First-principles data

Er2Al3Ge4 (#64) by r2SCAN meta-GGA → Er 5d contribution to N(E_F) in states per eV per Er atom 0.34, Al 3p contribution to N(E_F) in states per eV per Al atom 0.11, Ge 4s contribution to N(E_F) in states per eV per Ge atom 0.034, Ge 4p contribution to N(E_F) in states per eV per Ge atom 0.14
Pd6BiSb (#51) by r2SCAN meta-GGA → 5s-projected electron count per Sb site in the occupied bands 1.6, centroid of the occupied Sb 5s PDOS (E_F = 0) -10.16 eV, 5p-projected electron count per Sb site in the occupied bands 3.2, centroid of the occupied Sb 5p PDOS (E_F = 0) -4.55 eV
Mg2Zn2Sn (#65) by r2SCAN meta-GGA → zz component of the Mg electric-field-gradient tensor in its principal axis system 0.03 ×10²¹ V/m², zz component of the Zn electric-field-gradient tensor in its principal axis system 5.22 ×10²¹ V/m², EFG asymmetry parameter η at the Zn site 0.66, abs(C_Q) for Zn 15.4 MHz, position of the highest-frequency peak in the zinc NQR spectrum 4.31 MHz, zz component of the Sn electric-field-gradient tensor in its principal axis system 10.4 ×10²¹ V/m²
YPt7Sn2P2 (#139) by r2SCAN meta-GGA → ω_p 4.07 eV, √⟨v_F²⟩ 6.48 ×10⁵ m/s, resistivity–mean free path product (ρλ) 20.9 ×10⁻¹⁶ Ω m², smallest intraband plasma frequency 3.53 eV, maximum Drude plasma frequency 4.31 eV, ρλ product along the best axis 18.3 ×10⁻¹⁶ Ω m²
RbTl2F8 (C2/m) by r2SCAN meta-GGA → electron effective mass along a direction 2° from [001] 0.93 mₑ, electron effective mass m* along a direction tilted 2° from the reciprocal axis a* 11 mₑ, effective electron mass in the b direction 12 mₑ
TiPd9Sb2 (P4/mmm) by r2SCAN meta-GGA → real part of the dielectric constant at a wavelength of 633 nm -0.88, imaginary dielectric function ε_2(633 nm) 34
Bi(TeO3)I (P21/c) by r2SCAN meta-GGA → r²SCAN bandgap excluding SOC 2.73 eV
Y2Zn5Al (#63) by r2SCAN meta-GGA → ω_p 3.26 eV, √⟨v_F²⟩ 3.83 ×10⁵ m/s, resistivity–mean free path product (ρλ) 19.7 ×10⁻¹⁶ Ω m², smallest intraband plasma frequency 2.50 eV, maximum Drude plasma frequency 3.75 eV, ρλ product along the best axis 15.4 ×10⁻¹⁶ Ω m²
TlAg3HfS4 (P-43m) by r2SCAN+rVV10 shifted to the HSE06 gap → direct absorption edge (α = 10 μm⁻¹) 3.73 eV, direct-transition absorption coefficient α(589 nm) 0.00 per μm, ideal solar conversion efficiency of a 0.5 micron thick PV cell without phonon-assisted absorption 0.8 %
RbTlPb2F6 (Amm2) by r2SCAN shifted to the HSE06 gap → zero-frequency electronic refractive index 1.74, electronic dielectric constant 3.03, n at 589 nm 1.78, static electronic birefringence 0.008, optical birefringence at 589 nm 0.009, Abbe number V_d 28
AcInPuO6 (#163) by r2SCAN+U → absolute local spin moment on Pu including SOC 2.01 μ_B, total spin moment (SOC included) 1.93 μB per formula unit
Ca2Pd4GaGe3 (#115) by r2SCAN meta-GGA → ρλ along the worst axis 22.2 ×10⁻¹⁶ Ω m²